Task: estimate the rev-vdW-DF2//r2SCAN+rVV10 result for CF3COOH on amorphous SiO2 (4.1 F per nm²) (molecular adsorption, coverage 0.69 nm⁻²) (remark: not checked against measurements; one small patch, and a learned potential made the glass; the surface is metastable, as it has a lower form).
Answer: energy of adsorption, negative when adsorption is favorable -0.50 eV

Q: What does r2SCAN ΔSCF give for an O atom (neighbours Ga at 1.82 Å (which has 4 O), Zn at 1.95 Å (4 O), In at 2.12 Å (6 O); 3.06 Å from the defect) at an O vacancy holding one H (charge -1; as H on metal; the missing O was bonded to 1 In and 3 Ga; nearest metals Ga at 2.0 Å, Ga at 2.2 Å, Ga at 2.5 Å, In at 2.5 Å and In at 2.9 Å) in amorphous InGaZnO4 (remark: not checked against measurements; a learned potential made the glass; metals trap two of the electrons, and in HSE06 such forms are almost never as stable as charge +1; without the cell's charged background, about 0.2 eV higher per unit of positive charge)?
A: The core-electron binding energy shift ΔCEBE of O 1s from the O mean in the defect-free film is -0.31 eV.

Task: estimate the HSE06 result for Zn0.67Mg0.33O (wurtzite), Be content 8.33% of cation sites (stress-free, Zn28Mg16Be4O48 SQS supercell, one configuration, monodomain) (remark: not checked against measurements).
Answer: e33 piezoelectric coefficient 1.34 C/m2, e31 piezoelectric coefficient -0.56 C/m2, e15 piezoelectric coefficient -0.37 C/m2 and effective e31 of a clamped film -1.24 C/m2

Q: What does G0W0 from r2SCAN + r2SCAN relaxation energies give for Se_O in polar orthorhombic ZrO2 (lattice site of multiplicity 4 and Wyckoff letter a, bonded to 3 Zr and 1 O, bond lengths averaging 2.23 Å) (remark: the host's gap may be too narrow; the carriers probably lie mostly on the host's atoms; not converged with the cell's size; not checked against measurements)?
A: The ε(2+/0) − E_v is 2.06 eV.

Q: What does HSE06 give for the V_Al–F_O pair in sapphire (Al2O3) (charge -1, spin 1/2, about C1 symmetry, nucleus: Al with 6 O at 1.85 to 1.97 Å, 4.01 Å from the atom with the most spin) (remark: the isotropic part lacks core polarization)?
A: The smallest-magnitude principal value of the ²⁷Al hyperfine tensor is 3.22 MHz, the ²⁷Al principal hyperfine constant A_ii (middle in magnitude) is 3.30 MHz and the largest-magnitude principal component of A(²⁷Al) is 8.57 MHz.

Task: estimate the r2SCAN result for an O atom (bonded to 4 In at 2.08 to 2.53 Å) in amorphous indium gallium zinc oxide with an atomic ratio of In:Ga:Zn = 5:1:3 (quenched structure 2, no defects) (remark: such values missed their lab check; a learned potential made the glass; the sign means little, as η is near 1).
Answer: ¹⁷O C_Q 2.86 MHz and electric field gradient asymmetry parameter 0.93

Q: What does B2GP-PLYP-D3(BJ)//ωB97X-D3(BJ) give for the gas-phase dissociation GeHEt3 → GeHEt2 + C2H5 (remark: not checked against measurements)?
A: The ΔE_diss(0 K) is 3.21 eV.

Q: What does r2SCAN+rVV10//rev-vdW-DF2 give for the reaction CH3CNC* + O* → CH2CNC* + OH* on Ru(10-15) (remark: not checked against measurements)?
A: The reaction energy with each species adsorbed separately is 0.26 eV.

Q: What does r2SCAN+rVV10 with HSE06 band edges give for Sn_Se in monoclinic As2Se3 [C2/m, monoclinic] (4i Wyckoff site, 3 As neighbours, mean distance 2.64 Å) (remark: this method missed its lab check on levels)?
A: The no-phonon line energy for hole trapping by the defect in charge state -2 is 0.55 eV, the d_FC (hole capture, initial charge state -2) is 0.15 eV, the mean phonon energy E_ph for capture of a hole by the -2 charge state is 17 meV, the lower bound on the Huang–Rhys factor S for hole capture in charge state -2 is 9.2, the crossing-point barrier for nonradiative multiphonon hole capture by the center in charge state -2 is 0.25 eV and the FWHM at 300 K of the luminescence from hole capture by a centre of charge -2 is 0.21 eV.

Q: What does harmonic transition-state theory on r2SCAN+rVV10//rev-vdW-DF2 give for the reaction cyclo[CH(SiCl)CHCHCHCH]* → cyclo[CH(Si)CHCHCHCH]* + Cl* on Ni/Si-terminated NiSi(010) (axes b < a < c) (remark: the same calculation in rev-vdW-DF2 missed its lab check on barriers; a lower minimum than the products' lies just after the saddle)?
A: The log10 of the reverse rate coefficient in s⁻¹ per surface site at 300 °C, for unit coverages of the reacting species is 12.6.

Q: What does B2GP-PLYP-D3(BJ)//ωB97X-D3(BJ) give for the gas-phase dissociation SiFI → SiF + I (remark: not checked against measurements)?
A: The ΔE_diss(0 K) is 3.06 eV.

Q: What does RPBE on rescaled r2SCAN geometries give for a free-standing 0.21 nm thick (110) film of RuAl [Pm-3m] (1 atomic layer, 300 K, current along [1-10]) (remark: not checked against measurements)?
A: The ballistic conductance normalised to width is 4.69 G₀/nm, the ballistic Landauer conductance per cross-sectional area G/A is 1.70 ×10¹⁵ S/m², the ratio of ballistic conductance per cross-sectional area to that of the bulk is 1.28, the σ/σ_bulk (same constant τ) is 1.81 and the ratio of majority-spin to total ballistic conductance is 41 %.

Task: estimate the harmonic transition-state theory on r2SCAN+rVV10//rev-vdW-DF2 result for the dissociation of adsorbed Al(C2H5)3F into adsorbed Al(C2H5)3 and F on the Al/Rh-terminated RhAl(110) surface (remark: the same calculation in rev-vdW-DF2 missed its lab check on barriers).
Answer: log10 of the reverse rate coefficient in s⁻¹ per surface site at 300 °C, for unit coverages of the reacting species 12.4

Q: What does r2SCAN+rVV10 give for isolated Ru_ad on W(110) (biaxial tension, ε = 3%)?
A: The closest W separation at the energetically most favourable adsorption site is 2.40 Å, the perpendicular height over the clean surface's highest atom, in the most favorable site is 1.75 Å, the Bader charge at the most stable site is -0.68 e and the magnitude of the adatom's Hirshfeld magnetic moment (spin only) at the lowest-energy site is 0.00 μ_B.

Q: What does HSE06 on r2SCAN geometries give for iron interstitial at the Lomer edge dislocation in cubic Si [Fd-3m, cubic] (Burgers vector 1/2⟨110⟩, line along ⟨110⟩, glide plane (001), core structure: 5/7 ring, one defect per 15.4 Å of line) (remark: not checked against measurements; the crystal between the cell's cores is strongly sheared)?
A: The most stable charge state at the dislocation core with the Fermi level at mid-gap is 1 e, the equilibrium charge state q in the bulk for E_F = E_VBM + E_g/2 is 1 e, the core-site defect level (+1/0) above bulk E_v is 0.78 eV and the +1/0 charge-state transition energy in the bulk crystal, away from the dislocation, referenced to the bulk valence band edge is 0.75 eV.

Q: What does r2SCAN+rVV10 give for EtCOOH adsorbed on TiN(111), with a full layer of O in the places of the next N (molecular adsorption, coverage 1.08 nm⁻²) (remark: an idealized termination; at best metastable, as a reacted form is lower in r2SCAN+rVV10; a bond of the surface opens)?
A: The shortest bond length between an O atom of the adsorbate and an Ti atom of the surface is 1.99 Å, the shortest hydrogen-to-acceptor distance, O-H···O, with the H from the adsorbate is 1.60 Å, the largest Δr(C–O) upon adsorption is -0.068 Å, the largest Δr(O–H) upon adsorption is 0.049 Å and the largest Δd(C-C) on adsorption is -0.011 Å.